{"compound": "lanthanum iron germanide LaFeGe3", "space_group": "I4mm", "system": "-0.75% biaxial strain in the (001) plane", "method": "DFT (r2SCAN)", "remark": "without LO-TO splitting", "top optical phonon [cm⁻¹]": 307}
{"compound": "AgSb3S6", "space_group": "C2/m", "method": "DFT-PBEsol", "remark": "without LO-TO splitting", "top optical phonon [cm⁻¹]": 304}
{"compound": "NaLi2ScP2", "space_group": "P-3m1", "method": "DFT-PBEsol", "remark": "without LO-TO splitting", "top optical phonon [cm⁻¹]": 494}
{"compound": "L12 TiCo3", "space_group": "Pm-3m", "system": "-3.6% biaxial strain in the (111) plane, other dimensions held", "method": "DFT (r2SCAN)", "remark": "doubtful; without LO-TO splitting", "top optical phonon [cm⁻¹]": 350}